crystal, space group, functional, remark, result
Li1 N3 V2 (001), No. 63, r2SCAN meta-GGA, -, E_vac − E_F 3.92 eV
Cs1 Cu3 O2, No. 164, r2SCAN meta-GGA, -, ρ 4.68 g/cc; E_hull (compound itself excluded from the hull) -13 meV per atom; cohesive energy of the solid 3.83 eV per atom
chalcopyrite MgSiAs2, No. 122, "G0W0@r²SCAN, before the exciton", -, calculated fundamental gap from G0W0 without electron–hole interaction 2.12 eV
Hf14 Nb1 O32 Zr1, No. 1, r2SCAN meta-GGA, the magnetic order is undecided, highest magnetic moment on any atom 0.46 Bohr magnetons; saturation magnetisation μ_0M_s 0.02 T; energy change from FM to the most stable non-FM ordering 0.0 meV per magnetic atom
GdWSi, P4/nmm, r2SCAN meta-GGA, -, calculated band gap E_g 0.00 eV
CuZn4Sn3P16O48, P1, r2SCAN meta-GGA, the magnetic order is undecided, net spin moment 0.01 Bohr magnetons per atom
C1 Li2 N2, No. 139, r²SCAN+rVV10, -, effective hole mass m_h* along the direction of smallest mass 0.61 m0; largest principal effective mass of holes 2.82 m0; splitting between the spin-up and spin-down valence band maxima 0.00 eV; vertical energy spacing from the valence band edge to the next band below 0.00 eV
Bi1 In7 La24 O48, No. 8, HSEsol, -, calculated band gap E_g 3.42 eV